Calculated properties

LAK on r2SCAN geometries run on amorphous phase of In-Ga-Zn-O with 1:1:4 cation stoichiometry, Zn atom (bonded to 4 O; 3.89 Å from the defect) at an O vacancy (charge +2; the missing O was bonded to 4 Zn; nearest metals Zn at 1.9 Å, Zn at 2.0 Å, Zn at 2.2 Å, Zn at 2.5 Å and Zn at 3.4 Å) (remark: such values missed their lab check; a learned potential made the glass; includes a lasting rearrangement of the glass) finished: ⁶⁷Zn quadrupole coupling constant (C_Q) = 12.1 MHz
LAK on r2SCAN geometries run on am-InGaZnO4, Zn atom (bonded to 4 O; 2.53 Å from the defect) at interstitial H (charge +1; as a hydroxyl; nearest metals Ga at 2.3 Å, In at 2.5 Å, Zn at 2.5 Å, In at 2.8 Å and In at 3.4 Å) (remark: such values missed their lab check; a learned potential made the glass; includes a lasting rearrangement of the glass) finished: ⁶⁷Zn quadrupole coupling constant (C_Q) = -13.3 MHz
r²SCAN run on amorphous In-Zn-O with In:Zn = 2:1, Zn atom (bonded to 4 O; 3.62 Å from the defect) at an O vacancy (charge +2; the missing O was bonded to 3 In; nearest metals In at 2.0 Å, In at 2.3 Å, Zn at 3.3 Å, In at 3.3 Å and In at 3.6 Å) (remark: such values missed their lab check; a learned potential made the glass; the structure isn't a minimum in HSE06; includes a lasting rearrangement of the glass) finished: ⁶⁷Zn quadrupole coupling constant (C_Q) = -5.9 MHz, asymmetry parameter of the nuclear quadrupole interaction = 0.76
LAK on r2SCAN geometries run on amorphous phase of In-Ga-Zn-O with 4:1:1 cation stoichiometry, Zn atom (bonded to 5 O at 1.92 to 2.28 Å), defect-free, quenched sample 6 (remark: such values missed their lab check; a learned potential made the glass) finished: ⁶⁷Zn quadrupole coupling constant (C_Q) = -24.9 MHz
HSE06 on r2SCAN geometries run on amorphous Ga-Zn oxide (Ga:Zn = 1:2), Zn atom (bonded to 4 O; 1.91 Å from the defect) at an O vacancy (charge 0; the missing O was bonded to 4 Zn; nearest metals Zn at 1.5 Å, Zn at 1.6 Å, Zn at 1.9 Å, Zn at 2.2 Å and Zn at 3.1 Å) (remark: such values missed their lab check; a learned potential made the glass) finished: ⁶⁷Zn quadrupole coupling constant (C_Q) = 14.9 MHz
HSE06 on r2SCAN geometries run on amorphous Ga-Zn-O with Ga:Zn = 1:1, Zn atom (bonded to 4 O; 3.74 Å from the defect) at an O vacancy with one H 4.0 Å away (charge -1; as H on metal; the missing O was bonded to 2 Ga and 2 Zn; the metals nearest to the vacant site are Ga at 1.3 Å, Zn at 1.8 Å, Zn at 2.1 Å, Zn at 3.2 Å and Zn at 3.4 Å) (remark: such values missed their lab check; a learned potential made the glass; metals trap two of the electrons) finished: ⁶⁷Zn quadrupole coupling constant (C_Q) = 16.4 MHz
r2SCAN with semicore states run on amorphous In-Ga-Zn oxide (In:Ga:Zn = 10:1:1), Zn atom (bonded to 4 O at 1.94 to 2.03 Å), defect-free, quenched sample 5 (remark: such values missed their lab check; a learned potential made the glass) finished: ⁶⁷Zn quadrupole coupling constant (C_Q) = 19.9 MHz
r²SCAN run on amorphous phase of In-Ga-Zn-O with 2:1:1 cation stoichiometry, Zn atom (bonded to 4 O; 3.19 Å from the defect) at an O vacancy with one H 2.3 Å away (charge -1; as H on metal; the missing O was bonded to 1 In and 2 Ga; the metals nearest to the vacant site are Ga at 1.7 Å, In at 1.7 Å, Ga at 2.2 Å, Zn at 3.2 Å and In at 3.2 Å) (remark: such values missed their lab check; a learned potential made the glass; it may ionize in a larger cell; metals trap two of the electrons, and in HSE06 such forms are almost never as stable as charge +1; the sign means little, as η is near 1) finished: ⁶⁷Zn quadrupole coupling constant (C_Q) = -26.0 MHz, asymmetry parameter of the nuclear quadrupole interaction = 0.97
HSE06 on r2SCAN geometries run on amorphous Ga-Zn-O with Ga:Zn = 1:5, Zn atom (bonded to 4 O; 3.82 Å from the defect) at interstitial H (charge -1; as H on metal; nearest metals Zn at 1.6 Å, Zn at 1.6 Å, Zn at 2.8 Å, Zn at 2.9 Å and Zn at 3.2 Å) (remark: such values missed their lab check; a learned potential made the glass; usually not the lowest form at this charge; includes a lasting rearrangement of the glass) finished: ⁶⁷Zn quadrupole coupling constant (C_Q) = 19.1 MHz
HSE06 on r2SCAN geometries run on amorphous phase of In-Ga-Zn-O with 1:3:6 cation stoichiometry, Zn atom (neighbours O at 1.85, 1.90 and 1.94 Å; nearest metal Ga at 2.98 Å; 2.41 Å from the defect) at an O vacancy (charge +2; the missing O was bonded to 2 Ga and 1 Zn; nearest metals Ga at 1.6 Å, Ga at 2.0 Å, Zn at 2.4 Å, Ga at 3.3 Å and Zn at 3.3 Å) (remark: such values missed their lab check; a learned potential made the glass; includes a lasting rearrangement of the glass) finished: ⁶⁷Zn quadrupole coupling constant (C_Q) = 57.3 MHz, asymmetry parameter of the nuclear quadrupole interaction = 0.19
LAK on r2SCAN geometries run on amorphous phase of In-Ga-Zn-O with 2:1:2 cation stoichiometry, Zn atom (neighbours O at 1.92, 1.96, 1.98 and 2.04 Å; nearest metal Ga at 3.25 Å; 3.1 Å from the defect) at interstitial H (charge +1; as a hydroxyl; nearest metals Zn at 2.4 Å, In at 2.7 Å, In at 2.7 Å, In at 2.8 Å and Zn at 2.9 Å) (remark: such values missed their lab check; a learned potential made the glass) finished: ⁶⁷Zn quadrupole coupling constant (C_Q) = -13.6 MHz, asymmetry parameter of the nuclear quadrupole interaction = 0.18
r²SCAN run on amorphous phase of In-Ga-Zn-O with 1:2:1 cation stoichiometry, Zn atom (neighbours O at 1.93, 1.95 and 1.96 Å; H at 1.68 Å; nearest metal Ga at 3.05 Å; 1.68 Å from the defect) at an O vacancy holding one H (charge -1; as H on metal; the missing O was bonded to 2 In, 1 Ga and 1 Zn; nearest metals Zn at 1.9 Å, In at 2.3 Å, In at 2.3 Å, Ga at 2.5 Å and In at 3.4 Å) (remark: such values missed their lab check; a learned potential made the glass; it may ionize in a larger cell; metals trap two of the electrons, and in HSE06 such forms are almost never as stable as charge +1) finished: ⁶⁷Zn quadrupole coupling constant (C_Q) = 8.0 MHz, asymmetry parameter of the nuclear quadrupole interaction = 0.82
LAK on r2SCAN geometries run on amorphous phase of In-Ga-Zn-O with 3:2:1 cation stoichiometry, Zn atom (bonded to 5 O at 1.96 to 2.27 Å), defect-free, quenched sample 3 (remark: such values missed their lab check; a learned potential made the glass) finished: ⁶⁷Zn quadrupole coupling constant (C_Q) = -19.7 MHz
LAK on r2SCAN geometries run on amorphous In-Zn oxide (In:Zn = 1:2), Zn atom (bonded to 4 O at 1.95 to 2.02 Å), defect-free, quenched sample 6 (remark: such values missed their lab check; a learned potential made the glass) finished: ⁶⁷Zn quadrupole coupling constant (C_Q) = -16.0 MHz
LAK on r2SCAN geometries run on amorphous Ga-Zn oxide (Ga:Zn = 2:1), Zn atom (bonded to 4 O; 3.19 Å from the defect) at interstitial H (charge -1; as a hydroxyl; nearest metals Ga at 2.5 Å, Ga at 2.5 Å, Ga at 2.6 Å, Ga at 3.0 Å and Ga at 3.1 Å) (remark: such values missed their lab check; a learned potential made the glass; metals trap two of the electrons; includes a lasting rearrangement of the glass) finished: ⁶⁷Zn quadrupole coupling constant (C_Q) = 16.2 MHz
r²SCAN run on amorphous In-Ga-Zn oxide (In:Ga:Zn = 2:3:1), Zn atom (bonded to 4 O; 2.87 Å from the defect) at an O vacancy (charge 0; the missing O was bonded to 2 In and 1 Ga; nearest metals Ga at 1.5 Å, In at 2.4 Å, In at 2.5 Å, Zn at 2.9 Å and Ga at 2.9 Å) (remark: such values missed their lab check; a learned potential made the glass) finished: ⁶⁷Zn quadrupole coupling constant (C_Q) = 17.1 MHz, asymmetry parameter of the nuclear quadrupole interaction = 0.43